Calculated properties

crystal & symmetry & theory & ΔH_f [eV/atom] \\
\hline
RbNaMg2Bi2 & P4mm & TPSS & -0.44 \\